DFT results

Calculations on AgTaO3 (space group R3c) (at 300 K) with r2SCAN yield a phonon thermal conductivity (κph) of 4.2 W m⁻¹ K⁻¹, a κ_lat without phonon-isotope scattering of 4.2 W m⁻¹ K⁻¹, a lattice thermal conductivity including grain-boundary scattering (100 nm grains) of 4.0 W m⁻¹ K⁻¹, a phonon thermal diffusivity Dph of 1.5 mm²/s and an anharmonic phonon line width in % of frequency (heat-capacity-weighted average) of 5.3. Calculations on IrSr2NaO6 (space group P21/c, #14) with r2SCAN shifted to the HSE06 gap yield an absorption coefficient at 589 nm from direct transitions of 6.5 per μm. With r2SCAN+rVV10, we obtain for ordered Hg0.4Cd0.4Zn0.2Se (space group I-4m2, #119) a principal component of the electric field gradient at the mercury site of -4.22 ×10²¹ V/m², a η of the EFG at Hg of 0.02, a Hg quadrupolar coupling constant CQ (absolute value) of 39.5 MHz and a highest pure quadrupole resonance frequency of mercury of 19.7 MHz. With r2SCAN, we obtain for Fr3Ru2O8 (space group R-3m) a spin-wave stiffness of 44 meV Å² and a micromagnetic exchange stiffness of 0.18 pJ/m. Calculations on Ni2Co2V (space group C2/m, #12) with r2SCAN + SOC yield a magneto-crystalline anisotropy energy density K_MCA of 0.35 MJ/m³, a magnetocrystalline anisotropy (MCA) of 0.024 meV per magnetic atom, an anisotropy field of 1.1 T, a magnetic hardness parameter of 0.85 and a theoretical limit of the magnetic energy product (BH)_max of 122 kJ/m³. Calculations on Os2MgSr3O9 (space group P-3m1, #164) with r2SCAN yield an Os quadrupolar coupling constant CQ (absolute value) of 14.5 MHz and a highest pure quadrupole resonance frequency of osmium of 7.25 MHz. With r2SCAN+rVV10, we obtain for ZnMnTe2 (space group P-4m2) a one-dimensional r.m.s. amplitude of vibration of zinc atoms at 0 K of 0.052 Å, a one-dimensional r.m.s. amplitude of vibration of manganese atoms at 0 K of 0.052 Å and a one-dimensional r.m.s. amplitude of vibration of tellurium atoms at 0 K of 0.042 Å. Calculations on the gallium self-interstitial (Ga_i) in delafossite GaCuO2 with r2SCAN with HSE06 band edges (remark: further charges may be stable) yield a transition level ε(3+/2+) measured from the VBM of 0.19 eV. With r2SCAN with HSE06 band edges, we obtain for La on Ba's site in Ba2HfTiO6 (space group P4mm) (in the growth that favours it most) (remark: further charges may be stable) a defect formation energy at the valence band maximum (q = +1) of -2.87 eV. Calculations on 1L-Bi2Te2Se/1L-WSi2N4 with r2SCAN+rVV10 with HSE06 band edges (remark: this method failed a lab check: barrier for holes) yield a band offset VBM(bottom layer) − VBM(top layer) of -0.134 eV. With r2SCAN, we obtain for YPt2In3 (space group P6/mmm) a principal component of the electric field gradient at the platinum site of -2.99 ×10²¹ V/m² and a η of the EFG at Pt of 0.00. With r2SCAN, we obtain for recoil-free γ-ray resonance absorption by iridium-193 in IrAg2O5 (space group C2/c, #15) an iridium quadrupole splitting Δ of 2.52 mm/s, a principal component of the electric field gradient at the iridium site of 15.7 ×10²¹ V/m² and a η of the EFG at Ir of 0.49. Calculations on amorphous Ba0.7Sc0.3O1.15 on GaAs with r2SCAN with hybrid band edges (remark: a learned potential made the glass; this method failed its lab check) yield a conduction-band offset ΔEc (insulator minus the semiconductor) of 1.548 eV. With r2SCAN, we obtain for recoil-free γ-ray resonance absorption by gold-197 in AuIr5Sc6 (space group Cmmm, #65) a gold quadrupole splitting Δ of -0.16 mm/s. Calculations on Ir3Co (space group P-6m2, #187) with r2SCAN + SOC yield a magneto-crystalline anisotropy energy density K_MCA of 3.13 MJ/m³ and a magnetocrystalline anisotropy (MCA) of 1.1 meV per magnetic atom. Calculations on La3Ir2Pt2Si4 (space group Immm) with r2SCAN yield a principal component of the electric field gradient at the iridium site of 2.37 ×10²¹ V/m², a η of the EFG at Ir of 0.35, an Ir quadrupolar coupling constant CQ (absolute value) of 46.8 MHz, a highest pure quadrupole resonance frequency of iridium of 23.9 MHz, a principal component of the electric field gradient at the platinum site of 48.1 ×10²¹ V/m² and a η of the EFG at Pt of 0.14. With r2SCAN + SOC, we obtain for hexagonal Co2Ge a magneto-crystalline anisotropy energy density K_MCA of 0.11 MJ/m³ and a magnetocrystalline anisotropy (MCA) of 0.012 meV per magnetic atom. Calculations on TeO2(100) with a TaAs(001) overlayer with r2SCAN+rVV10 (remark: this method failed a lab check: work of separation) yield an interface separation energy of 2.36 J/m². With HSE06 + SOC, we obtain for conduction electrons in 57R-SiC a peak relaxation-time-normalized power factor at 600 K of 28 ×10¹⁰ W/(m K² s) and a peak relaxation-time-normalized power factor at 900 K of 51 ×10¹⁰ W/(m K² s). With r2SCAN+rVV10, we obtain for CuO2F2 (space group C2/m, #12) a conduction-band effective mass along b of 7.3 m0. Calculations on ordered Rb0.5K0.5FeI4 (space group C2/m, #12) with r2SCAN+U+rVV10 yield a net magnetic moment μ of 0.00 μ_B/atom. With r2SCAN + SOC, we obtain for CrCuO2 (space group C2/m, #12) an orbital magnetic moment of chromium with spins along [0.39 0 1] of -0.022 Bohr magnetons. Calculations on AuCu2SbS4 (space group I-42m, #121) with HSE06 + SOC yield a Seebeck coefficient Sa of the undoped material at 300 K of -373 μV K⁻¹, a Seebeck coefficient Sa of the undoped material at 600 K of -167 μV K⁻¹, a Seebeck coefficient Sa of the undoped material at 900 K of -95 μV K⁻¹, a Seebeck coefficient Sc of the undoped material at 300 K of -362 μV K⁻¹, a Seebeck coefficient Sc of the undoped material at 600 K of -184 μV K⁻¹ and a Seebeck coefficient Sc of the undoped material at 900 K of -97 μV K⁻¹. Calculations on an interstitial gold atom (Au_i) in melt-quenched amorphous HfSiO4 with HSE06 (remark: this method missed its lab check; a learned potential made the glass; only 3 of 6 sites gave a value; often inside a band) yield a standard deviation of the site distribution of vertical levels for the +2 to +3 transition, referenced to the valence band top of 0.19 eV.